Calculated properties

We ran HISS on Be on C's site in 4H-SiC [P63mc] (on the quasi-cubic site of C, net spin 1 μB at charge +3 and 0 μB at charge +2) (remark: it has rearranged away from the named sites; this method missed its lab check) and found that its transition level above valence band (+3/+2) is 1.12 eV and its transition level below conduction band (+3/+2) is 2.56 eV. We ran DD-RSH-CAM on a P interstitial (P_{i}) in tetragonal barium titanium oxide [P4mm] (remark: the perfect host is probably unstable at 0 K; a lower state may be missing; an unsure finite-size correction; this method missed its lab check) and found that its transition level above valence band (+5/+3) is 2.56 eV and its transition level below conduction band (+5/+3) is 1.80 eV.